{"compound": "HfZrMoN3", "space_group": "P-6m2", "method": "vdW-DF-cx", "density of states within about 0.4 eV of the Fermi energy [states/eV per atom]": 0.547}
{"compound": "Ti2TaW3N6", "space_group": "Pmm2", "system": "Vac_N^{0} (next to 2 Ti and 4 W), calculated in a cell of 24 atoms", "method": "HSE06", "density of states within about 0.4 eV of the Fermi energy [states/eV per atom]": 0.147}
{"compound": "BaGeAs2 (110) surface", "space_group": "I-42d", "system": "film 15.8 angstroms in thickness", "method": "PBEsol", "surface energy γ [J m-2]": 0.46}
{"compound": "TiNiSi4", "space_group": "C2/m", "system": "neutral Ti-on-Ni antisite, 36-atom cell, from the pure elements", "method": "HSE06", "remark": "doubtful: it includes the strain energy of another functional's geometry", "E_f [eV]": 2.12}
{"compound": "CSi3", "space_group": "Pmmn", "method": "GFN1-xTB (tight binding)", "volume [Å³/atom]": 16.1}
{"compound": "NiCuZnAl", "space_group": "P4mm", "method": "PBEsol", "elastic tensor component C13 [GPa]": 139.0, "elastic tensor component C33 [GPa]": 168.5, "elastic tensor component C44 [GPa]": 111.1, "Poisson's ratio from the Hill-averaged bulk and shear moduli": 0.342}
{"compound": "Ir2Ni", "system": "(001) surface slab, ~12 Å slab cut parallel to {110} of the cubic parent structure, with Pd occupying the outermost Ir sites", "method": "rev-vdW-DF2", "density of states within about 0.2 eV of the Fermi energy [states/eV per atom]": 1.353}
{"compound": "Hf2NbC3", "space_group": "P-3m1", "system": "Sc_Nb, 1/4 substitution", "method": "LDA", "remark": "doubtful: it includes the strain energy of another functional's geometry", "substitution energy E_sub [eV]": -0.31}
{"compound": "BaCu2Si (10-10) surface", "space_group": "P6_3/mmc", "system": "film 7.2 angstroms in thickness", "method": "r²SCAN", "remark": "doubtful", "density of states within about 0.2 eV of the Fermi energy [states/eV per atom]": 0.272}
{"compound": "Sn4SbP2", "space_group": "R-3m", "system": "(10-11) surface, 7.0 Å film", "method": "optB88-vdW", "density of states within about 0.2 eV of the Fermi energy [states/eV per atom]": 0.322}
{"compound": "CrCo3", "system": "(0001) surface slab, ≈8-Å-thick layer", "method": "LDA", "remark": "doubtful", "net magnetic moment μ [μ_B/atom]": 0.32}
{"compound": "IrSbP (010) surface", "space_group": "P2_1/c", "system": "film 12.3 angstroms in thickness", "method": "SevenNet-0 (machine-learned potential)", "surface energy γ [J m-2]": 0.68}
{"compound": "InGa6P2As5", "space_group": "Cm", "system": "Vac_As^{0} (site 4 of 5), calculated in a cell of 42 atoms", "method": "r²SCAN", "average nearest-neighbor outward relaxation at the defect site [Å]": -0.177, "maximum atomic displacement in the host lattice [Å]": 0.529}
{"compound": "Pd5Sn7", "space_group": "I4mm", "system": "Vac_Pd^{0} (10-fold site), 36-atom supercell, Sn-rich conditions", "method": "rVV10", "remark": "doubtful: it includes the strain energy of another functional's geometry", "E_f [eV]": -0.08}
{"compound": "YSc2Cu", "space_group": "Cmcm", "system": "(110) surface, 8.5 Å film", "method": "r²SCAN", "workfunction [eV]": 3.35}
{"compound": "FeCoPt4Ni2", "space_group": "I4/mmm", "method": "HSE12s", "remark": "doubtful: the cells may be in different spin or electronic states, so their differences needn't come from the stated change", "net magnetic moment μ [μ_B/atom]": 1.15}
{"compound": "Rb2SrCaAs2", "space_group": "P-4m2", "method": "r²SCAN", "theoretical maximum bandgap in the neighbourhood of the Fermi energy [eV]": 1.537, "theoretical HOMO-LUMO energy gap ΔE_HL [eV]": 1.537}
{"compound": "Ir5Co", "space_group": "P-62m", "system": "(10-10) surface, 8.1 Å film", "method": "PBEsol", "remark": "not the ground state", "average nearest-neighbor distance ⟨d_NN⟩ [Å]": 2.534, "geometric slab thickness excluding atomic radii [Å]": 6.480, "min. internuclear distance [Å]": 2.520}
{"compound": "Rb2NaRuF6", "space_group": "Fm-3m", "method": "r²SCAN", "density of states within about 0.2 eV of the Fermi energy [states/eV per atom]": 0.803, "spin polarization ratio near the Fermi energy [%]": -100, "largest single-site spin moment (m_max) [Bohr magnetons]": 0.703}
{"compound": "Zr2NbCN2", "space_group": "I4/mmm", "method": "PET-OMAD-S (machine-learned potential)", "E_f [eV per atom]": -1.52}
{"compound": "GaGe2Sb", "space_group": "I-42d", "system": "Vac_Sb^{0}, 32 atoms per supercell, pure elements as reference", "method": "PBEsol", "E_f [eV]": 2.70}
{"compound": "MnGaGe", "space_group": "P4/nmm", "system": "Cu_Ge, 1/8 substitution", "method": "PET-OMat-S (machine-learned potential)", "substitution energy E_sub [eV]": 0.39}
{"compound": "HfZr2Pd4As4", "space_group": "P1", "system": "Vac_As^{0} (site 2 of 4), calculated in a cell of 33 atoms", "method": "r²SCAN", "density of states within about 0.4 eV of the Fermi energy [states/eV per atom]": 0.299}
{"compound": "Mg3ScZn8", "space_group": "P3m1", "system": "Mg_Zn^{0} (site 2 of 4), calculated in a cell of 36 atoms", "method": "PBEsol", "density of states within about 0.4 eV of the Fermi energy [states/eV per atom]": 0.361}